Simulation summary

formula  space group  method  remark  result
ZnZrTe2  Amm2  hybrid DFT (HSE06)  -  calculated energy gap including spin-orbit interaction 0.00 eV
bismuth orthoarsenate  P2_1/c  DFT (r2SCAN)  -  As NQCC (absolute value) 46.7 MHz; maximum arsenic nuclear quadrupole resonance (NQR) frequency 26.9 MHz
CaZnF5  C2/c  DFT (r2SCAN)  -  Zn magnetic moment 0.31 Bohr magnetons
Ra5SrSe6  C2/m  r2SCAN+rVV10  -  Se 4p orbital occupancy per atom 5.5; selenium 4p band centre (filled states only, valence band top at zero) -0.75 eV
Ba3GeCl2  Immm  r2SCAN+rVV10  -  interband ε2 at 3 eV 4.9; interband ε2 at 5 eV 4.1
CeCuNTe  P4/nmm  DFT (r2SCAN)  -  N NQCC (absolute value) 0.298 MHz; maximum nitrogen nuclear quadrupole resonance (NQR) frequency 0.223 MHz; EFG tensor eigenvalue Vzz for Te 6.17 ×10²¹ V/m²; EFG asymmetry parameter η at the Te site 0.00
MoRh6Zn  P4/mmm  DFT (r2SCAN)  -  K0 256 GPa
HfMo2Al2  P4/mbm  DFT (r2SCAN)  -  N(EF) including spin-orbit coupling 0.31 per eV per atom
Y3ScSe4  Cmmm  DFT (r2SCAN)  metallic, and in good metals electrons carry most of the heat  Pugh's ductility index (B/G) 2.24; compressional wave velocity 4.89 km s⁻¹; transverse acoustic velocity 2.59 km s⁻¹; average speed of sound 2.89 km s⁻¹; T_Debye 303 K; minimum lattice thermal conductivity 0.69 W m⁻¹ K⁻¹
Bi3CmS6  P2_1/m  r2SCAN+rVV10  -  me* 0.75 m_0
YMgNi  P-62m  DFT (r2SCAN)  metallic, and in good metals electrons carry most of the heat  Pugh's ductility index (B/G) 3.78; compressional wave velocity 4.50 km s⁻¹; transverse acoustic velocity 1.99 km s⁻¹; average speed of sound 2.25 km s⁻¹; T_Debye 246 K; minimum lattice thermal conductivity 0.64 W m⁻¹ K⁻¹
Ga5Al  P2_1/m  DFT (r2SCAN)  -  reflectance (λ = 450 nm) 86 %; reflectance (λ = 550 nm) 85 %; reflectance (λ = 633 nm) 79 %; reflectance (λ = 650 nm) 78 %
Co3Pt7  C2/m  DFT (r2SCAN)  -  V/N 14.2 Å3/atom
Sr2PdSn2  C2/m  DFT (r2SCAN)  -  N_4d(EF) of Sr in states/(eV·Sr atom) 0.37; N_4d(EF) of Pd in states/(eV·Pd atom) 0.28; N_5s(EF) of Sn in states/(eV·Sn atom) 0.027; N_5p(EF) of Sn in states/(eV·Sn atom) 0.58
Ta2Ru2SbAs  Pm  DFT (r2SCAN)  -  elastic modulus c46 7.3 GPa
RhAu2In2Bi2  C2/m  DFT (r2SCAN)  -  In 5p orbital occupancy per atom 1.8; In 5p-band center vs. EF (occupied states) -3.37 eV; Bi 6s orbital occupancy per atom 1.8; Bi 6s-band center vs. EF (occupied states) -10.94 eV; Bi 6p orbital occupancy per atom 3.2; Bi 6p-band center vs. EF (occupied states) -2.92 eV
K2AgCl2F2  Cmce  DFT (r2SCAN)  -  F 2p orbital occupancy per atom 5.7; fluorine 2p band centre (filled states only, valence band top at zero) -3.38 eV
RbPdTeO6  P312  DFT (r2SCAN)  -  unscreened plasma frequency 0.39 eV; root-mean-square Fermi velocity 0.63 ×10⁵ m/s; ρ0λ product 251 ×10⁻¹⁶ Ω m²; lowest free-carrier plasma energy 0.15 eV; largest principal plasma frequency 0.47 eV; ρ0λ along the best axis 193 ×10⁻¹⁶ Ω m²
Tl2CuAsO4  P2_1  DFT (r2SCAN)  -  Pugh's ductility index (B/G) 2.21; compressional wave velocity 2.18 km s⁻¹; transverse acoustic velocity 1.16 km s⁻¹; average speed of sound 1.30 km s⁻¹; T_Debye 148 K; minimum lattice thermal conductivity 0.37 W m⁻¹ K⁻¹
CaAgSn2  Cmcm  DFT (r2SCAN)  -  L* value 75; CIE 1976 a* coordinate 2; colour coordinate b* -3; CIELAB chroma C* 4
Sr4MgGa2  R-3m  DFT (r2SCAN)  -  dNN(Sr–Ga) 3.32 Å; dNN(Sr–Mg) 3.46 Å
Ba3Pr2UAs6  C2/m  r2SCAN+rVV10  4f levels left out  hull distance 44 meV atom⁻¹; theoretical density 6.22 g/cc; formation energy per atom including spin-orbit coupling -1.401 eV atom⁻¹
CsYMgI6  P312  r2SCAN+rVV10  -  enthalpy of formation -1.50 eV atom⁻¹
Eu7H12Cl2  P-6  DFT (r2SCAN)  -  splitting between the top valence band and the next same-spin band 0.00 eV